DFT results

When a complex of an iron atom occupying a gallium lattice site and a germanium atom occupying a gallium lattice site in monoclinic Ga2O3 (in its lowest form at each charge) is calculated with HSE06 (remark: the supercell may bias an open shell's anisotropy; not checked against measurements), the lowest principal elastic dipole moment at charge +1 and EF = Ev (positive sign: defect expands the lattice) is -0.1 eV, the intermediate principal value of the elastic dipole tensor (positive = expansive) for charge state +1, Fermi level at the VBM is 1.0 eV and the largest principal elastic dipole component, q = +1, Fermi level referenced to and set at the VBM (positive sign for lattice dilation) is 2.0 eV.
We ran RPBE on r2SCAN geometries on Cd dissolved in CoSi2 (Fm-3m) (rich limits set by the pure elements or spontaneous vacancies, ignoring other compounds) (remark: not checked against measurements) and found that its Q_int (equilibrium, Co-rich, from the most stable site) is 3.83 eV and its Q_int (equilibrium, Si-rich, from the most stable site) is 3.21 eV.
When the reaction O-H* + SnI4 → O-SnI3* + HI (first ligand exchange) on hydroxylated bixbyite In2O3(111), with 3.4 bridging OH per nm² (1.78 nm² cell) is calculated with transition-state theory on rev-vdW-DF2//r2SCAN+rVV10 (remark: r2SCAN+rVV10 missed its lab check on barriers; a lower path may exist; the products lie above the transition state; the saddle may be that of another motion), the log₁₀ of the rate of crossing the barrier from the gas, per free site, in s⁻¹, at p = 1 Torr and T = 200 °C is 0.5, the log₁₀ of the rate of crossing the barrier from the gas, per free site, in s⁻¹, at p = 1 Torr and T = 300 °C is 0.6, the log₁₀ of the rate of crossing the barrier from the gas, per free site, in s⁻¹, at p = 1 Torr and T = 400 °C is 0.7, the base-10 logarithm of the rate constant (s⁻¹) at 100 °C, with the adsorbed state as the initial state is -2.5, the base-10 logarithm of the rate constant (s⁻¹) at 200 °C, with the adsorbed state as the initial state is 1.0 and the base-10 logarithm of the rate constant (s⁻¹) at 300 °C, with the adsorbed state as the initial state is 3.3.
We ran r2SCAN on an In atom (bonded to 6 O; 2.43 Å from the defect) at interstitial H (charge -1; as a hydroxyl; nearest metals In at 2.4 Å, In at 2.6 Å, Zn at 2.7 Å, Zn at 2.7 Å and In at 2.8 Å) in amorphous In-Zn oxide (In:Zn = 2:1) (remark: such values missed their lab check, which had only other elements; a learned potential made the glass; it may ionize in a larger cell; metals trap two of the electrons, and in HSE06 such forms are almost never as stable as charge +1) and found that its QCC C_Q for In-115 is 110 MHz and its EFG tensor asymmetry is 0.64.
We ran HSE06 ΔSCF on a Zr atom (bonded to 6 O at 2.07 to 2.29 Å; 2.1 Å from the defect's centre; 4.8 Å into the amorphous ZrO2 from the other interface) at an O vacancy (charge 0; 5.5 Å into the amorphous ZrO2 from the interface) in a stack of amorphous ZrO2/amorphous Al2O3 heterostructure (remark: atoms' shifts narrowly missed their lab check; one small model of the interface) and found that its Zr 3d core-level shift with respect to the mean binding energy in the interior of a-ZrO2 without the defect is -1.44 eV.
When an O atom (neighbours Ga at 1.83 Å (which has 4 O), In at 2.08 Å (5 O), In at 2.20 Å (6 O)) in amorphous oxide of In and Ga in the atomic ratio 1:2 (defect-free, quenched sample 3, 1 eV broadening, energy scale calibrated to ZnO's measured peak) is calculated with r2SCAN with half a core hole (remark: not checked against measurements; a learned potential made the glass), the O K-edge σ_abs at peak 1 of 2 is 0.77 Mb and the σ_peak (O K-edge, 2nd of 2 peaks) is 1.28 Mb.
We ran r2SCAN on a Zn atom (bonded to 4 O; to 3 O without the defect; 3.40 Å from the defect) at an O vacancy holding one H (charge +1; as H on metal; the missing O was bonded to 2 In and 2 Zn; nearest metals Zn at 1.5 Å, In at 2.2 Å, In at 2.3 Å, Zn at 2.3 Å and Zn at 3.4 Å) in amorphous In-Ga-Zn oxide (In:Ga:Zn = 3:1:1) (remark: such values missed their lab check; a learned potential made the glass) and found that its ⁶⁷Zn quadrupole coupling C_Q (eQV_zz/h) is 31.5 MHz and its EFG tensor asymmetry is 0.75.
We ran r2SCAN on HSE06 geometries on a complex of a scandium atom occupying a silicon lattice site and a vanadium atom occupying a silicon lattice site in 4H-SiC (P63mc) (4H polytype, charge -1, spin 1/2, on the quasi-cubic site of Si and the quasi-cubic site of Si, about C1 symmetry, nucleus: Si with 4 C at 1.83 to 1.90 Å, 3.15 Å from the atom with the most spin) and found that its net unpaired spin inside the atomic Voronoi polyhedron is 0.008 electrons.
When diamond (space group Fd-3m) doped with 3.12 at.% substitutional boron on carbon sites (5.5×10²¹ atoms/cm³) (periodic array of neutral dopants, at the undoped r2SCAN lattice, no spin-orbit coupling) is calculated with r2SCAN (remark: the same calculation in HSE06 missed its lab check), the theoretical ΔEg (undoped host, same hole density, jellium background) is 0.052 eV, the optical effective mass for the same hole doping modelled by a uniform neutralising background instead of dopants is 0.553 m_0 and the bare plasma energy of the undoped host with the same number of holes in jellium is 3.72 eV.
We ran PBEsol on rescaled r2SCAN geometries on the Cu-O pair (Cu on Al's site and interstitial O) in Al (Fm-3m) (108-site supercell, 3.33 Å apart, sharing 2 host neighbours, O beside 4 Al) (remark: not checked against measurements; may not be converged with the k-mesh) and found that its pair binding energy (positive when binding is favorable) is 0.020 eV.
We ran r2SCAN on HSE06 geometries on La on Zr's site next to Ta on Hf's site in HfZrO4 (Pc) (polar orthorhombic phase, Hf and Zr in alternate (001) planes, charge -1, spin 1/2, about C1 symmetry, nucleus: Hf with 7 O at 2.05 to 2.26 Å, 3.83 Å from the atom with the most spin) (remark: hardly checked against measurements for such a metal; the isotropic part lacks core polarization) and found that its ¹⁷⁷Hf Fermi contact hyperfine interaction is 3.48 MHz and its axial part (A∥ − A_iso)/2 of the ¹⁷⁷Hf hyperfine tensor is 0.42 MHz.
We ran HSE06 on a complex of a gallium atom occupying a magnesium lattice site and a scandium atom occupying a magnesium lattice site in periclase (MgO) (charge +1, spin 1/2, about C2v symmetry, nucleus: Mg with 6 O at 2.07 to 2.11 Å, 4.24 Å from the atom with the most spin, mean of 2 alike) (remark: this charge is never the stable one; the isotropic part lacks core polarization) and found that its smallest-magnitude principal value of the ²⁵Mg hyperfine tensor is -5.82 MHz, its intermediate-magnitude principal value of the ²⁵Mg hyperfine tensor is -5.82 MHz and its principal value of A(²⁵Mg) with the greatest magnitude is -6.81 MHz.